Computed values

| Crystal | Space group | System | Theory | Remark | Result |
|---|---|---|---|---|---|
| Mo2Pt3Pd | Pmm2 | - | DFT (PBE) | doubtful: it includes the strain energy of another functional's geometry | enthalpy of formation -0.30 eV atom⁻¹ |
| molybdenum diselenide | - | 2D sheet | DFT (r2SCAN) | - | electron affinity χ 4.04 eV |